[transition-state theory on HSE06-D3(BJ)//r²SCAN+rVV10] a-Si3N4 with 4.3 NH2/nm² and 4.3 NH/nm², reaction C2H3O2* + H2O → AcOH + OH* at a full inhibitor layer of acetic acid (bound by AcOH + NH2* → C2H3O2* + NH3; 4.3 per nm²), 1.16 nm² slab cell, gas phase at 10 Pa (remark: r2SCAN+rVV10 missed its lab check on layers' densities and losses; its edge-sharing tetrahedra may be unusually reactive; one patch of a glass that a learned potential made; the slab has a lower form): Ea for desorption of the gaseous product (Arrhenius, 250 °C) = 0.73 eV, common logarithm of k_des in s⁻¹ for the volatile product at 250 °C = 10.5
[transition-state theory on ωB97M-V//r²SCAN+rVV10] amorphous HfO2 with 6.7 OH per nm², reaction C6H5S* + H2O → PhSH + OH* at a full inhibitor layer of benzenethiol (bound by PhSH + OH* → C6H5S* + H2O; 4.2 per nm²), 1.19 nm² cell, gas at 10 Pa (remark: r2SCAN+rVV10 missed its lab check on layers' densities and losses; one patch of a glass that a learned potential made; with estimated vibrations): Ea for desorption of the gaseous product (Arrhenius, 250 °C) = 0.76 eV, common logarithm of k_des in s⁻¹ for the volatile product at 250 °C = 9.6
[transition-state theory on ωB97M-V//r²SCAN+rVV10] OH-terminated α-cristobalite SiO2(101) (single silanols, 4.9 OH/nm²), reaction O-H* + MoOCl4 → O-MoOCl3* + HCl, 1.63 nm² slab cell, gas phase at 10 Pa (remark: not checked against measurements): Ea for desorption of the gaseous product (Arrhenius, 250 °C) = 0.37 eV, common logarithm of k_des in s⁻¹ for the volatile product at 250 °C = 12.4
[transition-state theory on rev-vdW-DF2//r²SCAN+rVV10] Cu2O(100) with 5.6 bridging OH per nm² (a model of copper's native oxide), reaction O-H* + WCl5 → O-WCl4* + HCl, 1.43 nm² cell, gas at 10 Pa (remark: not checked against measurements; a lower, reacted state exists; with estimated vibrations): Ea for desorption of the gaseous product (Arrhenius, 250 °C) = 0.29 eV, common logarithm of k_des in s⁻¹ for the volatile product at 250 °C = 12.1
[transition-state theory on r²SCAN+rVV10] amorphous Al2O3 surface with an OH density of 7.2 nm⁻², reaction O-H* + B2H6 → O-B2H5* + H2, 1.11 nm² slab cell, gas phase at 10 Pa (remark: not checked against measurements; one patch of a glass that a learned potential made; other bonds change too; the slab has a lower form): Ea for desorption of the gaseous product (Arrhenius, 250 °C) = 0.03 eV, base-10 logarithm of the Arrhenius A factor for release of the gaseous product from the surface, in s⁻¹, at 250 °C = 13.1, common logarithm of k_des in s⁻¹ for the volatile product at 250 °C = 12.9
[transition-state theory on HSE06-D3(BJ)//r²SCAN+rVV10] amorphous Si2N2O functionalized with NH2 at 1.7/nm², OH at 3.4/nm² and NH at 3.4/nm², reaction N-H* + BCl3 → N-BCl2* + HCl, 1.18 nm² slab cell, gas phase at 10 Pa (remark: not checked against measurements; its edge-sharing tetrahedra may be unusually reactive; one patch of a glass that a learned potential made; the adsorbed by-product has given its proton to another atom; the slab has a lower form; with estimated vibrations): Ea for desorption of the gaseous product (Arrhenius, 250 °C) = 0.52 eV, common logarithm of k_des in s⁻¹ for the volatile product at 250 °C = 10.9
[transition-state theory on optB88-vdW//r²SCAN+rVV10] AlN(0001), with NH2 on three in four of the top Al atoms and NH3 on the rest, reaction N-H* + MoF6 → N-MoF5* + HF, 1.00 nm² cell, gas at 10 Pa (remark: not checked against measurements; other bonds change too; the polar slab has an unscreened field): Ea for desorption of the gaseous product (Arrhenius, 250 °C) = 0.52 eV, common logarithm of k_des in s⁻¹ for the volatile product at 250 °C = 10.0
[transition-state theory on optB88-vdW//r²SCAN+rVV10] amorphous Ta2O5 surface with an OH density of 4.7 nm⁻², reaction O-H* + Ru(EtCp)2 → O-Ru(EtCp)* + EtCpH (Ru(EtCp)2 = bis(ethylcyclopentadienyl)ruthenium) at a full inhibitor layer of bis(dimethylamino)dimethylsilane (bound by SiMe2(NMe2)2 + H* → SiC4H12N* + C2H7N; 3.1 per nm²), less one molecule per cell,, 1.27 nm² slab cell, gas phase at 10 Pa (remark: not checked against measurements; one patch of a glass that a learned potential made; the slab has a lower form; with estimated vibrations): Ea for desorption of the gaseous product (Arrhenius, 250 °C) = 1.35 eV, common logarithm of k_des in s⁻¹ for the volatile product at 250 °C = 6.6
[transition-state theory on optB88-vdW//r²SCAN+rVV10] amorphous TiO2 surface with an OH density of 4.1 nm⁻², reaction O-H* + Hf(NMe2)4 → O-Hf(NMe2)3* + HNMe2 (Hf(NMe2)4 = tetrakis(dimethylamido)hafnium) at a full inhibitor layer of pyridine (bound by pyridine + H* → C5H6N*; 1.4 per nm²), less one molecule per cell,, 1.46 nm² slab cell, gas phase at 10 Pa (remark: not checked against measurements; one patch of a glass that a learned potential made; with estimated vibrations): Ea for desorption of the gaseous product (Arrhenius, 250 °C) = 1.31 eV, common logarithm of k_des in s⁻¹ for the volatile product at 250 °C = 5.4
[transition-state theory on optB88-vdW//r²SCAN+rVV10] bare Co(0001), reaction C6H17N2Si* + H2 → SiMe2(NMe2)2 + H* at a full inhibitor layer of bis(dimethylamino)dimethylsilane (bound by SiMe2(NMe2)2 → SiC6H17N2* + ½ H2; 0.7 per nm²), 1.47 nm² cell, gas at 10 Pa (remark: r2SCAN+rVV10 missed its lab check on layers' densities and losses): Ea for desorption of the gaseous product (Arrhenius, 250 °C) = 1.23 eV, common logarithm of k_des in s⁻¹ for the volatile product at 250 °C = 8.8